Compound & Space group & Theory & Mean force-constant self-term for F [N/m] \\
\hline
C12H16AgBF4N4O2 & P-4, No. 81 & r2SCAN+rVV10 & 216 \\